Computed values

We ran ωB97M-V without VV10//ωB97X-D3(BJ) on gaseous Sb(NEtMe)2(OH) (name: bis(ethylmethylamido)(hydroxo)antimony) and found that its molecular dipole moment is 1.88 D.

We ran ωB97X-D3(BJ) on gaseous Si(N(CH3)2)(OCH3)3 and found that its molecular dipole moment is 0.97 D.

When gaseous Pt(SiH2Cl)(CH3)2Cl(CO)2 is calculated with ωB97X-D3(BJ), the molecular dipole moment is 3.05 D.

We ran ωB97X-D3(BJ) on gaseous MoO2(PH2)Cl and found that its molecular dipole moment is 2.21 D.

When gaseous Nb(HCOO)(CH3)2Cl2 is calculated with ωB97X-D3(BJ), the molecular dipole moment is 3.07 D.

When gaseous Pt(SiCl2CH3)(CH3)(CO)2 is calculated with ωB97X-D3(BJ), the molecular dipole moment is 4.10 D.

When gaseous RhH(Me-amd)(CH3)(CO)2 (Me-amd: N,N'-dimethylacetamidinate) is calculated with ωB97X-D3(BJ), the molecular dipole moment is 2.49 D.

We ran ωB97X-D3(BJ) on gaseous NbH(SiHCl2)Cp(CO)3 and found that its molecular dipole moment is 5.23 D.

When gaseous GaC11H31OSi3, the monomer of Ga2(CH2SiMe3)4(OSiMe3)2 (CH2SiMe3 has SMILES C[Si](C)(C)[CH2-]) (from the crystal with space group P-1, 2 formula units per primitive cell, hypothetical packing copied from the In analogue) is calculated with rev-vdW-DF2, the molecular dipole moment is 1.64 D.

We ran ωB97X-D3(BJ) on gaseous WO(SiF3)F3 and found that its molecular dipole moment is 1.16 D.

When gaseous Ti(C3H9SSi)2(C5H5)2 (C3H9SSi has SMILES C[Si](C)(C)[S-]) (from the crystal with space group P21/c, 8 formula units per primitive cell) is calculated with rev-vdW-DF2, the molecular dipole moment is 2.35 D, the average Ti-S bond distance is 2.416 Å and the average Ti-C bond distance is 2.407 Å.

When gaseous MoO(HCOO)(OH)Br2 is calculated with ωB97X-D3(BJ), the molecular dipole moment is 1.93 D.